We ran LAK on r2SCAN geometries on an O atom (bonded to 1 In, 1 Ga and 1 Zn; 3.84 Å from the defect) at interstitial H (charge -1; as H on metal; nearest metals Zn at 1.7 Å, In at 2.0 Å, Zn at 2.1 Å, Ga at 2.7 Å and Ga at 3.4 Å) in amorphous InGaZnO4 (cooled at 270 K/ps) (remark: such values missed their lab check; a learned potential made the glass; usually not the lowest form at this charge) and found that its ¹⁷O quadrupole coupling C_Q (eQV_zz/h) is -5.25 MHz.